1. ZrN(100), starting from the clean surface, with 9.5 N per nm² each exchanged for 3 F, 0.84 nm^2 surface supercell: r2SCAN+rVV10 (remark: a rebuilt layer, which a real surface needn't reach; its electronic state is in doubt) avg. Bader partial charge prior to modification, surface Zr binding 1 added F 1.91 e, q_Zr from Bader analysis, averaged over surface Zr with 1 bonded added F, after modification 1.92 e, ⟨d(Zr–N)⟩ of the intact back bonds before modification for surface Zr bonded to 1 of the added F atoms 2.288 Å, mean bond distance from surface Zr carrying 1 added F to its back-bonded N neighbors, intact bonds, after modification 2.264 Å
2. amorphous indium-gallium oxide (2:1 In:Ga), O atom (bonded to 3 In and 1 Ga; 2.78 Å from the defect) at an O vacancy holding two H (charge 0; as two H on metals; the missing O was bonded to 1 In and 2 Ga; nearest metals Ga at 1.9 Å, Ga at 2.0 Å, In at 2.5 Å, In at 3.1 Å and In at 3.3 Å): HSE06 on r2SCAN geometries (remark: such values missed their lab check; a learned potential made the glass) electric quadrupole coupling constant C_Q of the O-17 nucleus 2.75 MHz
3. RuF5 + SiH3N(CH3)2 → Ru(N(CH3)2)F4 + SiH3F (ligand exchange, gas phase): PW6B95-D3(BJ)//ωB97X-D3(BJ) (remark: not checked against measurements) enthalpy change of the reaction at 298 K -236.1 kJ mol⁻¹
4. Ru diffusion along the Σ5 (310)[001] symmetric tilt grain boundary in fcc Cu: DFT-PBEsol (remark: the same calculation in r2SCAN missed its lab check; may depend on the cell's width) migration energy of the Ru interstitial or interstitialcy along [1-30] 1.51 eV
5. gaseous Y(allyl)3, name: tris(allyl)yttrium: ωB97X-D3(BJ) ZPE 5.648 eV
6. aluminum (Al) (Fm-3m), randomly distributed substitutional Rh on Al sites, 2.9 for every 100 atomic sites of the perfect crystal: DFT-PBEsol r.m.s. atomic displacement √⟨u²⟩ relative to the lattice sites 0.06 Å, largest principal strain against the perfect crystal at equal volume, in any cell, uncertain by up to 2 points 0.7 %
7. ordered Ga$_{0.5}$Al$_{0.5}$Sb (P-4m2), $\mathrm{Pb_{Al}}$, atomically ordered alloy: DFT-HSE06 shortest Pb–Sb separation, defect charge +1 2.84 Å, displacement of Pb from the lattice site in charge state +1 0.02 Å
8. otherwise H-covered Si(110), band of the bend of SiH bonded to three Si (2 modes per cell) beside the reacting site before the step SbH3(g) → SbH2* + H* (at two bonded surface atoms (bare Si and bare Si)), 1.3 nm² cell: rev-vdW-DF2 intensity-weighted average harmonic wavenumber 601 1/cm
9. Ni$_{2}$Al$_{3}$ (P-3m1), Cr solute, Δμ$_{i}$ ≤ 0 and vacancy E$_{f}$ ≥ 0 as the only bounds on the rich limits, no limits from other compounds: DFT-r2SCAN (remark: this method missed its lab check; this route is in doubt) equilibrium activation energy for diffusion by the Ni vacancy mechanism, relative to its most stable site (Ni-rich limit) 5.96 eV, equilibrium activation energy for diffusion by the Al vacancy mechanism, relative to its most stable site (Ni-rich limit) 2.86 eV, equilibrium activation energy for diffusion by the Ni vacancy mechanism, relative to its most stable site (Al-rich limit) 2.83 eV, equilibrium activation energy for diffusion by the Al vacancy mechanism, relative to its most stable site (Al-rich limit) 5.06 eV
10. gaseous Nb(NEt2)2, name: bis(diethylamido)niobium: binary-encounter-Bethe (BEB) theory on G0W0 levels//ωB97X-D3(BJ) (remark: not checked against measurements) 8 eV total electron ionisation (EI) cross-section 1.15 Å², 10 eV total electron ionisation (EI) cross-section 2.86 Å², 12 eV total electron ionisation (EI) cross-section 4.66 Å², 15 eV total electron ionisation (EI) cross-section 8.65 Å², 20 eV total electron ionisation (EI) cross-section 16.5 Å², 30 eV total electron ionisation (EI) cross-section 27.3 Å²
11. reaction MoO2(acac)2(g) + 3 HCOOH(g) → Mo(s) + 2 CH2CCHC(CH2)OH(g) + 3 CO2(g) + 4 H2O(g), acac: acetylacetonate: rev-vdW-DF2 (remark: this method missed its lab check, putting depositions too far uphill) ΔE$_{el}$ for the reaction 5.29 eV, ΔG$_{rxn}$ (200 °C, each gas at 1 bar) 1.41 eV, ΔG$_{rxn}$ (300 °C, each gas at 1 bar) 0.67 eV, ΔG$_{rxn}$ (400 °C, each gas at 1 bar) -0.08 eV
12. tungsten diselenide (WSe$_{2}$) (P6$_{3}$/mmc), 2H, uniaxial tensile stress along [10-10]: r2SCAN+rVV10 (remark: this method missed its lab check) theoretical tensile strength, taken at the first true-stress peak 24.2 GPa, ideal strength normalized by Young's modulus 0.126
13. zinc-blende boron nitride, $\mathrm{V_{B}}$–$\mathrm{Si_{B}}$ complex, charge +1, spin 3/2, about Cs symmetry, nucleus: B with 4 N at 1.53 to 1.58 Å, 3.09 Å from the atom with the most spin, mean of 2 alike: r2SCAN on HSE06 geometries (remark: in a test radical the isotropic part was over 25% off the all-electron value) isotropic component of the boron-11 hyperfine interaction -7.64 MHz, A$_{dip}$(¹¹B) (A∥ = A$_{iso}$ + 2A_dip) 0.98 MHz
14. FE ZrO$_{2}$(001) (Pca2_1) between Co-terminated CoSi$_{2}$(001) plates with no voltage across them, 8 cation planes thick, fluorite-type CoSi2 strained to fit the film, abrupt single-domain model, polarization counted from cubic fluorite, polarized from bottom to top, with one O moved from the film's outermost layer into the electrode at the top interface, one per 53 Å², neutral cell, planes counted from the interface that the polarization points away from: r2SCAN+rVV10 (remark: not checked against measurements) average cation Bader charge in cation layer 1 2.62 e, average cation Bader charge in cation layer 2 2.68 e, average cation Bader charge in cation layer 3 2.68 e, average cation Bader charge in cation layer 4 2.68 e, average cation Bader charge in cation layer 5 2.68 e, average cation Bader charge in cation layer 6 2.68 e
15. amorphous gallium-zinc oxide (1:2 Ga:Zn), O atom (bonded to 1 Ga and 3 Zn; 3.21 Å from the defect) at an O vacancy holding one H (charge +1; as H on metal; the missing O was bonded to 1 Ga and 2 Zn; nearest metals Ga at 1.8 Å, Zn at 1.9 Å, Zn at 2.4 Å, Zn at 3.3 Å and Zn at 3.4 Å): DFT-r2SCAN (remark: such values missed their lab check; a learned potential made the glass) electric quadrupole coupling constant C_Q of the O-17 nucleus -2.04 MHz, asymmetry parameter η of the electric field gradient tensor 0.10
16. surface reaction cyclo[C(CCH$_{3}$)CHCHCHCH](ads) → cyclo[C(CCH$_{2}$)CHCHCHCH](ads) + H(ads) on CoSi$_{2}$(110) with mixed Co/Si termination: optB88-vdW//rev-vdW-DF2 (remark: the same calculation in rev-vdW-DF2 missed its lab check; the surface itself rearranges) reaction barrier measured from the adsorbed reactant 0.98 eV
17. a 4-atom Ti cluster on β-Si3N4(10-10) with 4.5 NH2 and 4.5 NH per nm², lowest form found, unreacted with the surface: HSE06+D3(BJ)//r2SCAN+rVV10 (remark: the same calculation in r2SCAN+rVV10 missed its lab check; may include a change of the surface itself; rests on an intact structure that is metastable against reacting with the surface) per-atom dissociation energy of the supported cluster into isolated adatoms 1.10 eV
18. O segregant at the N-terminated Rh(111)/WC-type TaN(0001) coincidence interface, 1.00 nm² of interface per solute atom, surface cell ratio 16:13, relative rotation 13.9°, residual TaN strain 1.5% / 1.5%: DFT-PBEsol (remark: not checked against measurements; an idealized interface, with no sites tried inside the TaN) energy change on moving the solute from an interstitial site in bulk Rh to the most stable segregation site -1.47 eV
19. fluorinated wurtzite ZnO(0001), with 5.6 bridging F per nm², recoil ejection of Zn from the surface, kick along the outward normal to the Zn atom, which has 3 Zn-O and 2 Zn-F bonds to the surface and lies 1.10 Å below the highest atom, 1.08 nm² cell at 0 K, one trajectory after a recoil of 5.727 eV, the departing fragment being the kicked atoms with any ligands that hung on them, less any that have broken away: r2SCAN molecular dynamics sum of the atomic-sphere magnetic moments of the departing fragment at 14.23 fs 0.00 μ_B, sum of the atomic-sphere magnetic moments of the departing fragment at 26.84 fs 0.00 μ_B, sum of the atomic-sphere magnetic moments of the departing fragment at 44.58 fs 0.00 μ_B, sum of the atomic-sphere magnetic moments of the departing fragment at 71.58 fs 0.00 μ_B, sum of the atomic-sphere magnetic moments of the departing fragment at 119.58 fs 0.00 μ_B, sum of the atomic-sphere magnetic moments of the departing fragment at 173.58 fs 0.00 μ_B
20. clean m-ZrO$_{2}$(-111), surface Zr atom (bonded to 6 O, and to F of the adsorbate; 0.9 Å below the adsorbate-free surface's top heavy atom; one of 2 alike) beside intact adsorbed octafluorocyclobutane, surface coverage 0.75 nm⁻²: r2SCAN on r2SCAN+rVV10 geometries Zr Bader charge (ground state) 2.63 e, final-state Bader charge of Zr, including the core-hole charge 2.69 e, spread of the Zr 3d5/2 initial-state shifts across like atoms (highest minus lowest) 0.18 eV
21. theta-alumina, $\mathrm{V_{O}}$–$\mathrm{N_{O}}$ complex, charge 0, spin 1/2, on the O site with 3 Al at a mean 1.83 Å and the O site with 4 Al at a mean 1.93 Å, about Cs symmetry, nucleus: Al with 4 O at 1.87 to 1.95 Å and 1 N at 1.89 Å, 3.43 Å from the atom with the most spin, mean of 2 alike: DFT-HSE06 (remark: this charge is never the stable one; the isotropic part lacks core polarization) principal ²⁷Al hyperfine coupling of smallest magnitude 1.23 MHz, principal ²⁷Al hyperfine coupling of second-largest magnitude 1.35 MHz, largest-magnitude principal component of A(²⁷Al) 12.9 MHz
22. otherwise clean GaP(110), reaction Ga(CH3)2* → GaCH3* + CH3* (decomposition of an adsorbed fragment; the group's CH3 moves to a surface Ga atom that is bonded to its site, and its Ga atom bonds to a surface Ga atom that is bonded to its site) at two bonded surface atoms (Ga-CH3 and P-Ga(CH3)2), slab area 1.25 nm² per cell: r2SCAN+rVV10 d_C–Ga (newly formed bond, final state) 1.97 Å, Ga-Ga distance in the product between the atoms that were meant to bond 3.03 Å
23. CdI2-type hafnium disulfide, $\mathrm{Rh_{Hf}}$: DFT-HSE06 (remark: a lower state may be missing; a further charge may be stable) lowest charge state that is stable -1 e
24. Al(CH$_{3}$)F adsorbed on the Al/Ru termination of RuAl(110): rev-vdW-DF2 (remark: some starts fell apart, so it may be short-lived) net adsorbate charge (Bader partitioning of the electron density) 0.62 e, ΔΦ upon adsorption (1 adsorbate per 1.01 nm²) 0.28 eV, highest harmonic vibrational frequency of the adsorbate 2981 1/cm